First-principles data

scalar-relativistic r²SCAN run on two-atom system of uncharged B and Cr in free space, lowest-lying state found, unrestricted orbitals finished: expectation value of S² at a separation of 0.1 Å = 0.75, expectation value of S² at a separation of 0.125 Å = 0.75, expectation value of S² at a separation of 0.15 Å = 0.75, expectation value of S² at a separation of 0.2 Å = 0.75, expectation value of S² at a separation of 0.25 Å = 0.75, expectation value of S² at a separation of 0.3 Å = 0.75
scalar-relativistic r²SCAN run on an isolated pair of neutral Hf and Ir atoms, lowest electronic state found, spin-unrestricted finished: expectation value of S² at a separation of 0.45 Å = 0.75, expectation value of S² at a separation of 0.5 Å = 0.75, expectation value of S² at a separation of 0.6 Å = 1.76, expectation value of S² at a separation of 0.7 Å = 3.75, expectation value of S² at a separation of 0.8 Å = 3.75, expectation value of S² at a separation of 0.9 Å = 3.75
scalar-relativistic r²SCAN run on two-atom system of uncharged N and Cu in free space, lowest-lying state found, unrestricted orbitals finished: expectation value of S² at a separation of 0.9 Å = 2.01, expectation value of S² at a separation of 1 Å = 2.01, expectation value of S² at a separation of 1.1 Å = 2.01, expectation value of S² at a separation of 1.2 Å = 2.01, expectation value of S² at a separation of 1.3 Å = 2.01, expectation value of S² at a separation of 1.4 Å = 2.01
scalar-relativistic r²SCAN run on an isolated pair of neutral S and Ge atoms, lowest electronic state found, spin-unrestricted finished: expectation value of S² at a separation of 1.8 Å = 0.00
scalar-relativistic r²SCAN run on an isolated pair of neutral Cr and Lu atoms, lowest electronic state found, spin-unrestricted finished: expectation value of S² at a separation of 1.3 Å = 0.76, expectation value of S² at a separation of 1.4 Å = 0.76, expectation value of S² at a separation of 1.5 Å = 3.77, expectation value of S² at a separation of 1.6 Å = 3.79, expectation value of S² at a separation of 1.8 Å = 3.90, expectation value of S² at a separation of 2 Å = 4.21
scalar-relativistic r²SCAN run on two-atom system of uncharged O and Pt in free space, lowest-lying state found, unrestricted orbitals finished: expectation value of S² at a separation of 1.1 Å = 2.01, expectation value of S² at a separation of 1.2 Å = 2.02, expectation value of S² at a separation of 1.3 Å = 2.02, expectation value of S² at a separation of 1.4 Å = 2.03, expectation value of S² at a separation of 1.5 Å = 2.03
scalar-relativistic r²SCAN run on two-atom system of uncharged Li and Hf in free space, lowest-lying state found, unrestricted orbitals finished: expectation value of S² at a separation of 0.9 Å = 0.78, expectation value of S² at a separation of 1 Å = 0.79, expectation value of S² at a separation of 1.1 Å = 0.81, expectation value of S² at a separation of 1.2 Å = 0.83, expectation value of S² at a separation of 1.3 Å = 0.84, expectation value of S² at a separation of 1.4 Å = 0.86
scalar-relativistic r²SCAN run on two-atom system of uncharged Ag and W in free space, lowest-lying state found, unrestricted orbitals finished: expectation value of S² at a separation of 1.5 Å = 8.77, expectation value of S² at a separation of 1.6 Å = 8.77, expectation value of S² at a separation of 1.8 Å = 8.77, expectation value of S² at a separation of 2 Å = 8.77, expectation value of S² at a separation of 2.2 Å = 8.78, expectation value of S² at a separation of 2.4 Å = 8.81